First-principles data

Compound & Space group & Theory & Remark & Result \\
\hline
Mn$_{6}$O$_{5}$F$_{7}$ & P1, no. 1 & r2SCAN+U & - & calculated lowest direct bandgap 0.51 eV \\
cesium holmium yttrium selenide (Cs$_{2}$HoYSe$_{4}$) & P2/m, no. 10 & hybrid DFT (HSE06) & 4f levels left out & calculated lowest direct bandgap 2.59 eV \\
scandium molybdenum carbide (Sc$_{3}$MoC$_{4}$) & Immm, no. 71 & DFT (r2SCAN) & - & DOS(E$_{F}$) 0.33 per eV per atom \\
Zr$_{2}$Ti$_{2}$GeSi & P4mm, no. 99 & DFT (r2SCAN) & - & magnitude of the Ge quadrupole coupling constant 3.56 MHz; highest zero-field quadrupole resonance frequency of the Ge nuclei 0.594 MHz; principal component of the electric field gradient at the silicon site -0.61 ×10²¹ V/m²; EFG asymmetry (Si) 0.00 \\
C13H14BN3O & P1 & r2SCAN+rVV10 & - & C–H nearest-neighbor distance 1.08 Å; C–N nearest-neighbor distance 1.15 Å; distance between nearest carbon atoms 1.39 Å; C–O nearest-neighbor distance 1.42 Å; B–O nearest-neighbor distance 1.43 Å \\
potassium thallium copper chloride (K$_{2}$TlCu$_{2}$Cl$_{7}$) & I4/mmm, no. 139 & r2SCAN+rVV10 & - & density of states at the Fermi level with spin-orbit coupling 0.21 per eV per atom \\
tin bismuth antimonide (Sn$_{4}$BiSb$_{3}$) & Pm$\bar{3}$m, no. 221 & r2SCAN+rVV10 & - & atomic volume 29 Å3/atom \\
intermetallic Mg$_{5}$Tl$_{2}$ & Ibam, no. 72 & DFT (r2SCAN) & - & Im ε$_{inter}$ at ħω = 3 eV 9.8; Im ε$_{inter}$ at ħω = 5 eV 1.7 \\
RbLi2YCl6 & No. 148 & r2SCAN+rVV10 & - & atomic volume 28 Å3/atom \\
cesium samarium actinium selenide (Cs$_{3}$Sm$_{2}$AcSe$_{6}$) & C2/m, no. 12 & r2SCAN+rVV10 & - & Sm–Se nearest-neighbor distance 2.95 Å; Ac–Se nearest-neighbor distance 3.10 Å; Cs–Se nearest-neighbor distance 3.53 Å \\
intermetallic Fe$_{2}$Pt$_{3}$Al & Cmmm, no. 65 & DFT (r2SCAN) & - & magnetization 0.99 T; spin polarization at E$_{F}$ -49 % \\
platinum vanadium telluride (PtVTe$_{4}$) & C2/m, no. 12 & r2SCAN+rVV10 & - & DOS(E$_{F}$) 0.38 per eV per atom \\
intermetallic Pt$_{7}$InSn$_{2}$Bi$_{2}$ & I4/mmm, no. 139 & DFT (r2SCAN) & - & Im ε$_{inter}$ at ħω = 3 eV 11; Im ε$_{inter}$ at ħω = 5 eV 6.3 \\
C$_{6}$H$_{18}$CoHgN$_{4}$S$_{5}$Sb$_{2}$ & P$\bar{1}$, no. 2 & r2SCAN+rVV10 & - & N–H nearest-neighbor distance 1.02 Å; H–C nearest-neighbor distance 1.09 Å; N–C nearest-neighbor distance 1.47 Å; N–Co nearest-neighbor distance 2.05 Å; Co–S nearest-neighbor distance 2.33 Å; Sb–S nearest-neighbor distance 2.41 Å \\
CaMgAu2Ga2 & P-3m1 & DFT (r2SCAN) & - & reflectivity (450 nm) 45 %; reflectivity (550 nm) 56 %; reflectivity (633 nm) 69 %; reflectivity (650 nm) 69 % \\
Ca3SnH2 & Cmcm & DFT (r2SCAN) & - & electron effective mass along the c axis 0.15 m_0; electron effective mass along b 0.64 m_0; effective mass of electrons along the crystallographic a axis 0.72 m_0 \\
intermetallic ThNi$_{2}$Al$_{3}$ & P6/mmm, no. 191 & DFT (r2SCAN) & - & Im ε$_{inter}$ at ħω = 0.5 eV 26; Im ε$_{inter}$ at ħω = 0.75 eV 21; Im ε$_{inter}$ at ħω = 1 eV 23; Im ε$_{inter}$ at ħω = 1.25 eV 23; Im ε$_{inter}$ at ħω = 1.5 eV 24; Im ε$_{inter}$ at ħω = 2 eV 23 \\
VFe3As4 & Pm & DFT (r2SCAN) & - & principal component of the electric field gradient at the vanadium site -2.35 ×10²¹ V/m²; EFG asymmetry (V) 0.86; magnitude of the V quadrupole coupling constant 2.96 MHz; highest zero-field quadrupole resonance frequency of the V nuclei 0.584 MHz \\
Co2MnGa & P4/mmm & DFT (r2SCAN) & - & Im ε$_{inter}$ at ħω = 3 eV 21; Im ε$_{inter}$ at ħω = 5 eV 8.7 \\
Cu3Ag3Zn2 & Amm2 & DFT (r2SCAN) & - & colour parameter L* 93; colour parameter a* -1; b* (CIELAB color) 16; C*$_{ab}$ 16 \\
LaOSe & I4/mmm, no. 139 & hybrid DFT (HSE06) & - & calculated lowest direct bandgap 2.12 eV; bandgap calculated with spin–orbit coupling (SOC) 1.96 eV; calculated E$_{g}$^dir (with SOC) 1.96 eV \\
calcium tungsten oxide (Ca$_{3}$WO$_{6}$) & C2/m, no. 12 & DFT (r2SCAN) & - & electron DOS effective mass 2.0 m_0; N$_{C}$ (300 K) 7.1e+19 cm^-3; splitting between the lowest and second-lowest conduction bands 0.30 eV; valence-band hole effective mass 7.0 m_0; hole DOS mass m$_{dh}$ 17 m_0; 300 K effective density of valence-band states N$_{V}$ 1.7e+21 cm^-3 \\
Pd3Ag5 & Cmmm & DFT (r2SCAN) & - & product of resistivity and electron mean free path along the least favourable axis 11.8 ×10⁻¹⁶ Ω m² \\
RbNaTeBr$_{6}$ & P312, no. 149 & r2SCAN+SOC & - & SOC-induced valence-band spin splitting 48 meV; spin-splitting parameter α of the valence band 0.18 eV Å; conduction-band spin splitting Δ$_{c}$ 240 meV \\
cobalt tantalum telluride (Co$_{2}$TaTe$_{3}$) & P2$_{1}$/m, no. 11 & r2SCAN+rVV10 & - & distance between nearest cobalt atoms 2.51 Å; Co–Te nearest-neighbor distance 2.55 Å; Co–Ta nearest-neighbor distance 2.60 Å \\
cesium potassium titanium bromide (Cs$_{2}$KTiBr$_{6}$) & Immm, no. 71 & r2SCAN+U+rVV10 shifted to the HSE06 gap & - & zero-frequency electronic refractive index 1.77; ε$_{∞}$ 3.14; real part of the complex refractive index at 589 nm 1.82; absorption threshold for vertical transitions at α = 1 μm⁻¹ 2.82 eV; calculated absorption edge offset above E$_{g}$ 0.30 eV; absorption threshold for vertical transitions at α = 10 μm⁻¹ 4.16 eV \\
HgBF$_{4}$ & C2/m, no. 12 & r2SCAN+rVV10 & - & m*$_{h}$,b 3.3 m_0; hole effective mass m$_{h}$* at 12° from [100] 9.6 m_0; hole effective mass m$_{h}$* at 12° from the (001) normal 26 m_0 \\
HgInGaSe4 & I-4 & r2SCAN+rVV10 & - & formation energy from the elements -0.6 eV atom⁻¹ \\
Li4Y3InS8 & R-3m & DFT (r2SCAN) & - & hole effective mass in the ab plane 2.3 m_0; hole effective mass along c 0.48 m_0 \\
intermetallic BaInGa & P$\bar{6}$m2, no. 187 & DFT (r2SCAN) & - & Im ε$_{inter}$ at ħω = 3 eV 12; Im ε$_{inter}$ at ħω = 5 eV 7.2 \\
Hf$_{4}$CAs$_{2}$N & P$\bar{3}$m1, no. 164 & DFT (r2SCAN) & - & atomic volume 16 Å3/atom \\
Cu(BF$_{4}$)F & C2/c, no. 15 & DFT (r2SCAN) & - & Pugh's ratio B/G 1.97; longitudinal sound velocity 3.48 km s⁻¹; transverse wave speed c$_{T}$ 1.92 km s⁻¹; average sound speed v$_{avg}$ 2.14 km s⁻¹; θ$_{Debye}$ 276 K; minimum lattice thermal conductivity 0.77 W/mK \\